Calculated properties

RPBE//r²SCAN+rVV10 run on amorphous SiO₂ surface with an OH density of 4.1 nm⁻², etch step (*O)3Si(OH) + FNO(g) → (*O)3SiF + OH(NO)(g) (FNO replacing OH), at a site where one Si atom starts bonded to O at 1.59, O at 1.61, O at 1.64, O at 1.65 Å, 1.45 nm² cell (remark: r2SCAN+rVV10 missed its lab check on barriers; a lower path may exist; one patch of a glass that a learned potential made; one site of one small amorphous model; the saddle may be that of another motion; the surface is metastable, as it has a lower form) finished: E(TS) − E(adsorbed state) = 0.97 eV, saddle-point energy relative to the separated reactants = 0.83 eV, reverse activation energy from the adsorbed products = 1.16 eV, overall barrier including desorption (largest rise from any state to a later one) = 1.04 eV
RPBE//r²SCAN+rVV10 run on clean Si(001)-2×1, strained by −3.0% in its plane, reaction AsH3(g) → AsH2* + H* (dissociative adsorption) at the two atoms of one dimer (bare Si and bare Si), 2.22 nm² cell (remark: r2SCAN+rVV10 missed its lab check on barriers) finished: barrier height referenced to the adsorbed state = 0.58 eV, ΔETS with reactants at infinite separation as reference = 0.18 eV, ΔE‡_rev = 1.95 eV